{"formula": "Re4FeSi3", "sg": "I4/mcm, No. 140", "xc": "revTPSS", "electronic density of states near the Fermi level (within about 0.4 eV) [states/eV per atom]": 0.732, "spin polarisation in the vicinity of the Fermi level [%]": -12.57, "maximum atom-resolved spin moment [μB]": 2.043}
{"formula": "UReB4", "sg": "Cmmm, No. 65", "xc": "HSE06", "electronic density of states near the Fermi level (within about 0.4 eV) [states/eV per atom]": 0.406}
{"formula": "Ta5WAl2C4", "sg": "P-3m1, No. 164", "case": "neutral tantalum vacancy (site 3 of 3), 48-atom cell", "xc": "HSE06", "electronic density of states near the Fermi level (within about 0.4 eV) [states/eV per atom]": 0.301}
{"formula": "MgIn2VO6", "sg": "R3, No. 146", "xc": "GGA-PBEsol", "electronic density of states near the Fermi level (within about 0.4 eV) [states/eV per atom]": 0.347, "spin polarisation in the vicinity of the Fermi level [%]": 97.36, "maximum atom-resolved spin moment [μB]": 0.819}
{"formula": "Mo2Re2S5Te3", "sg": "Pm, No. 6", "case": "oxygen atom occupying a sulfur lattice site (site 4 of 5), 1 in 10", "xc": "rVV10", "electronic density of states near the Fermi level (within about 0.4 eV) [states/eV per atom]": 0.475}
{"formula": "Pt7Ag", "sg": "Fm-3m, No. 225", "case": "neutral platinum vacancy (next to 2 Ag and 10 Pt), 32-atom cell", "xc": "HSE06", "electronic density of states near the Fermi level (within about 0.4 eV) [states/eV per atom]": 0.875}
{"formula": "La2PtCu3", "sg": "Fmmm, No. 69", "xc": "HSE06", "electronic density of states near the Fermi level (within about 0.4 eV) [states/eV per atom]": 0.509}
{"formula": "CdO", "sg": "Fm-3m, No. 225", "case": "tungsten atom occupying a cadmium lattice site, 1 in 16", "xc": "HSE06", "electronic density of states near the Fermi level (within about 0.4 eV) [states/eV per atom]": 0.139}
{"formula": "SrTaIr2Al", "sg": "I-4m2, No. 119", "case": "neutral aluminum-on-iridium antisite, 25-atom cell", "xc": "HSE06", "electronic density of states near the Fermi level (within about 0.4 eV) [states/eV per atom]": 0.527}
{"formula": "UNCl", "sg": "P4/nmm, No. 129", "xc": "GGA-PBEsol", "remark": "doubtful", "electronic density of states near the Fermi level (within about 0.4 eV) [states/eV per atom]": 1.633, "spin polarisation in the vicinity of the Fermi level [%]": 94.23}
{"formula": "In3S4", "sg": "I41/amd, No. 141", "case": "nickel atom occupying an indium lattice site (6-fold site), 1 in 12", "xc": "HSE06", "electronic density of states near the Fermi level (within about 0.4 eV) [states/eV per atom]": 0.086, "spin polarisation in the vicinity of the Fermi level [%]": -8.11}
{"formula": "V5As3", "sg": "C2/c, No. 15", "xc": "mBEEF", "electronic density of states near the Fermi level (within about 0.4 eV) [states/eV per atom]": 0.708}
{"formula": "Ir2Rh3Co5", "sg": "P3m1, No. 156", "case": "iron atom occupying a cobalt lattice site (site 3 of 5), 6.67% Fe", "xc": "r²SCAN", "electronic density of states near the Fermi level (within about 0.4 eV) [states/eV per atom]": 1.027, "spin polarisation in the vicinity of the Fermi level [%]": -17.17, "total spin moment per cell [μB]": 33.88, "maximum atom-resolved spin moment [μB]": 3.106}
{"formula": "Ba5Mg4In4", "sg": "P-1", "case": "neutral H interstitial, 26-atom cell", "xc": "r2SCAN+SOC", "electronic density of states near the Fermi level (within about 0.4 eV) [states/eV per atom]": 0.728}
{"formula": "Hf4IrZn3", "sg": "Pmmm", "case": "neutral Hf vacancy (next to 8 Zn), 32-atom cell", "xc": "r2SCAN+SOC", "electronic density of states near the Fermi level (within about 0.4 eV) [states/eV per atom]": 0.495}
{"formula": "rocksalt ZnSe", "xc": "GGA-PBEsol", "electronic density of states near the Fermi level (within about 0.4 eV) [states/eV per atom]": 0.377, "Hill shear modulus [GPa]": 38.66, "VRH Young's modulus [GPa]": 100.3, "C11 [GPa]": 137.6, "C12 [GPa]": 54.73, "C44 [GPa]": 36.92, "lab value": "ZnSe (F-43m): shear modulus = 28.5 GPa (polycrystal); ZnSe (zincblende, F-43m): Young's modulus = 67 GPa"}
{"formula": "ZrTi3Ru2", "sg": "P4/mmm", "case": "W substituting for Ti (13-fold site), 1 in 12", "xc": "MS-B86bl", "electronic density of states near the Fermi level (within about 0.4 eV) [states/eV per atom]": 0.716}
{"formula": "HfNbInC", "sg": "P-3m1", "xc": "r2SCAN+SOC", "electronic density of states near the Fermi level (within about 0.4 eV) [states/eV per atom]": 0.324}
{"formula": "Zr6CoSi2", "sg": "P31m", "case": "Pt substituting for Co, 1 in 6", "xc": "SG4", "electronic density of states near the Fermi level (within about 0.4 eV) [states/eV per atom]": 1.048}
{"formula": "ordered Cd0.8Hg0.2O", "sg": "C2/m, No. 12", "xc": "LDA", "electronic density of states near the Fermi level (within about 0.4 eV) [states/eV per atom]": 0.337}
{"formula": "Ni2InO4", "sg": "I41/amd, No. 141", "case": "hydrogen atom occupying an oxygen lattice site, 1 in 16", "xc": "HSE06", "remark": "doubtful: the cells may be in different spin or electronic states, so their differences needn't come from the stated change", "electronic density of states near the Fermi level (within about 0.4 eV) [states/eV per atom]": 0.096}
{"formula": "Sr4GaBi", "sg": "C2/c, No. 15", "xc": "HISS", "electronic density of states near the Fermi level (within about 0.4 eV) [states/eV per atom]": 0.519}
{"formula": "La5YSb6", "sg": "C2/m, No. 12", "xc": "GGA-PBEsol", "electronic density of states near the Fermi level (within about 0.4 eV) [states/eV per atom]": 0.202, "Hill shear modulus [GPa]": 31.38, "VRH Young's modulus [GPa]": 79.82, "Poisson's ratio (Hill)": 0.272, "polycrystalline longitudinal elastic wave velocity v_l [km/s]": 3.955, "isotropic aggregate V_S [km/s]": 2.215}
{"formula": "Ru2Ni3CuAl6", "sg": "P4mm, No. 99", "case": "neutral copper-on-aluminum antisite (site 1 of 6), 48-atom cell", "xc": "HISS", "electronic density of states near the Fermi level (within about 0.4 eV) [states/eV per atom]": 0.285}